DFT results

We ran r2SCAN with spin–orbit coupling on negative charge carriers (e⁻) in rhombohedral Nb2O3 (R-3) (remark: The undoped crystal's own electrons and holes change the coefficient by 10 μV/K or more up to 10¹⁹ per cm³ at 300 K, up to 10²¹ at 600 K and up to 10²¹ at 900 K, and the second set's often at heavier doping and lower temperature too. Those values, of which some even have their sign reversed, hang on the gap, and on giving electrons and holes the same relaxation time. r2SCAN usually makes a gap too narrow. HSE06 gives these bands a gap of 0.49 eV; The electrons are so heavy that they may hop rather than move in bands, which the calculation assumes) and found that its Seebeck coefficient (1e+18 cm⁻³ doping, 900 K) is 133 μV/K, its Seebeck coefficient (1e+19 cm⁻³ doping, 900 K) is 131 μV/K, its Seebeck coefficient (1e+20 cm⁻³ doping, 900 K) is 110 μV/K and its Seebeck coefficient (1e+21 cm⁻³ doping, 900 K) is -146 μV/K.
When WSeS (P-3m1) is calculated with r2SCAN with spin–orbit coupling (remark: The undoped crystal's own electrons and holes change the coefficient by 10 μV/K or more up to 10¹⁸ per cm³ at 600 K and up to 10¹⁹ at 900 K, and the second set's often at heavier doping and lower temperature too. Those values hang on the gap, and on giving electrons and holes the same relaxation time. r2SCAN usually makes a gap too narrow. HSE06 gives these bands a gap of 0.96 eV), the intrinsic Seebeck coefficient at 600 K with DOS scattering is -202 μV/K and the intrinsic Seebeck coefficient at 900 K with DOS scattering is -169 μV/K.
When negative charge carriers (e⁻) in tetragonal Ag2BeSnSe4 (I-4) is calculated with HSE06 with spin–orbit coupling, the maximum S²σ/τ at 300 K is 2.6 ×10¹⁰ W/(m K² s), the maximum S²σ/τ at 600 K is 8.9 ×10¹⁰ W/(m K² s) and the maximum S²σ/τ at 900 K is 17 ×10¹⁰ W/(m K² s).
When trigonal PdGeTeO6 (P-31c) is calculated with r2SCAN and HSE06, the frequency ω of the strongest infrared-active mode is 545 1/cm, the intensity of the strongest infrared line is 2343 km/mol, the sum of IR intensities is 6086 km/mol and the highest infrared-active longitudinal optical mode frequency is 732 1/cm.
When p-type conduction in trigonal Ba3MgTa2O9 (P-3m1) is calculated with HSE06 with spin–orbit coupling, the maximum S²σ/τ at 300 K is 34 ×10¹⁰ W/(m K² s), the maximum S²σ/τ at 600 K is 53 ×10¹⁰ W/(m K² s) and the maximum S²σ/τ at 900 K is 60 ×10¹⁰ W/(m K² s).
We ran HSE06 with spin–orbit coupling on tetragonal CaZnAsF (P4/nmm) and found that its intrinsic electrical conductivity divided by the relaxation time at 900 K is 0.00013 ×10¹⁸ per Ω m s.
We ran r2SCAN+rVV10 and HSE06 on tetragonal ZnMnGa4Se8 (P-4) (remark: signs depend on the cell's orientation) and found that its piezoelectric coefficient d14 is 2.0 pC/N, its piezoelectric coefficient d15 is 0.6 pC/N, its piezoelectric coefficient d31 is 0.0 pC/N and its piezoelectric coefficient d36 is 3.4 pC/N.
When monoclinic WSi2O6 (C2/c) is calculated with r2SCAN+U and HSE06, the high-frequency dielectric constant is 3.25, the ε_ion is 4.48, the refractive index n is 1.80, the birefringence is 0.006, the reflectivity below the band gap is 0.082 and the electronic polarizability is 11.4 Å³ per formula unit.
When orthorhombic HgBeS2 (Pna21) is calculated with r2SCAN meta-GGA, the max. EO coefficient r_ij is 6.07 pm/V, the maximum electro-optic figure of merit n³r is 106 pm/V and the max. EO figure of merit n³r/ε_r (ε_r parallel to the field) is 7.83 pm/V.
In the lab, BaSiO3 (P212121) shows a refractive index of 1.67. When monoclinic BaSiO3 (C2/c) is calculated with HSE06 hybrid DFT, the high-frequency dielectric constant is 2.62, the refractive index n is 1.62, the birefringence is 0.033, the reflectivity below the band gap is 0.056 and the electronic polarizability is 7.16 Å³ per formula unit.
When p-type conduction in monoclinic Bi3CuS5 (C2/m) is calculated with HSE06 with spin–orbit coupling, the Seebeck coefficient (1e+18 cm⁻³ doping, 600 K) is 85 μV/K, the Seebeck coefficient (1e+19 cm⁻³ doping, 600 K) is 320 μV/K, the Seebeck coefficient (1e+20 cm⁻³ doping, 600 K) is 175 μV/K and the Seebeck coefficient (1e+21 cm⁻³ doping, 600 K) is 84 μV/K.
When the Ge(3d) photoemission peak of cubic In7GeIrO8 (F-43m) (reference: germanium, in space group 227) is calculated with r2SCAN meta-GGA, the electron binding energy with the valence band edge E_v taken as zero is 29.72 eV, the binding energy shift ΔE_B is 0.36 eV, the initial-state contribution to the binding energy shift is -0.36 eV and the final-state contribution to the CLS is 0.73 eV.